Computed values

We ran HSE on ordered Zr₀.₅Hf₀.₅O₂ (space group No. 119) and found that its computed band gap E_g is 5.70 eV.